Task: estimate the r2SCAN result for Fe4Al3Si [#139].
Answer: Wulff-shape surface energy Σγ_hkl A_hkl/ΣA_hkl 1.71 J/m2, largest {hkl} Wulff area fraction 69 %, equilibrium morphology flatness 1.19, elongation of the Wulff shape 1, sphericity of the Wulff shape 0.92 and formation energy of a 5 nm nanoparticle -0.025 eV/atom

Q: What does PBEsol give for CoSn2 [I4/mcm]?
A: The bulk modulus is 119 GPa.